interstitial-type H defect near the interface of an orthorhombic HfO2(100) layer on non-crystalline Al2O3, 3.6 Å from interface 1 in a-Al2O3, bonded to 1 O for q = +1 and to 2 Al for q = -1
functional: DFT-HSE06
remark: one site in one model; includes a wider rearrangement of the stack; this method missed its lab check
transition level above valence band of orthorhombic HfO2 (+1/-1): 4.02 eV
transition level below conduction band of orthorhombic HfO2 (+1/-1): 2.01 eV
transition level above valence band of amorphous Al2O3 (+1/-1): 3.58 eV
transition level below conduction band of amorphous Al2O3 (+1/-1): 1.86 eV

complex of one oxygen vacancy and 2 hydrogen atoms near the interface of orthorhombic-phase HfO2(100) on amorphous SiO2, d = 0.7 Å from interface 1, in the o-HfO2 region
functional: DFT-r2SCAN
remark: one site in one model; a metastable level in HSE06; the passivant doesn't stay bonded at the defect; its depth differs with its charge; the same calculation in HSE06 missed its lab check
transition level above valence band of orthorhombic HfO2 (+4/+3): 2.78 eV
transition level above valence band of orthorhombic HfO2 (+3/+2): 0.58 eV